Computed values

r2SCAN predicts that FeCoPtNi (Pm) (-0.75% uniaxial strain along [100]) has an electronic DOS in a window of about ±0.4 eV centered on the Fermi energy of 0.779 states/eV per atom, a DOS spin polarization near E$_{F}$ of -60.21 % and a maximum local spin moment of 3.056 μB. LDA predicts that MnFePtNi (Pmmm) (+4.5% shear strain between [100] and [010]) has an electronic DOS in a window of about ±0.4 eV centered on the Fermi energy of 1.132 states/eV per atom, a maximum local spin moment of 2.674 μB, a strain energy of 12.69 meV per atom and a stress in shear of 7.723 GPa. GFN1-xTB (tight binding) gives TaWMo$_{2}$S$_{8}$ (P$\bar{6}$m2) an electronic DOS in a window of about ±0.4 eV centered on the Fermi energy of 0.240 states/eV per atom, an arithmetic mean of the Voigt and Reuss shear moduli of 26.22 GPa, a VRH Young's modulus of 68.39 GPa, a C11 of 163.0 GPa, a C12 of 44.47 GPa and a C13 of 13.18 GPa. PBEsol gives TiIr3Al8 (Cmmm) an electronic DOS in a window of about ±0.4 eV centered on the Fermi energy of 0.371 states/eV per atom. RPBE gives Ni$_{6}$Al$_{7}$In$_{2}$ (R3) an electronic DOS in a window of about ±0.4 eV centered on the Fermi energy of 0.300 states/eV per atom. rev-vdW-DF2 gives HfNbTi2O8 (Pmmm) (at 8 GPa) an electronic DOS in a window of about ±0.4 eV centered on the Fermi energy of 0.381 states/eV per atom. r2SCAN+D3(BJ) predicts that NbSeS (P-3m1) has an electronic DOS in a window of about ±0.4 eV centered on the Fermi energy of 0.692 states/eV per atom. When unstrained PtMn (P4/mmm) is measured, the ordered moment is 4.3 μB (for Mn, atomically ordered). RPBE predicts that PtMn (P4/mmm) (+1.5% shear strain between [100] and [001]) has an electronic DOS in a window of about ±0.4 eV centered on the Fermi energy of 0.501 states/eV per atom and a maximum local spin moment of 3.659 μB.